Q: What does r2SCAN give for SmYbHf2Si8C3N11 (P1, #1)?
A: The formation enthalpy is -1.27 eV per atom.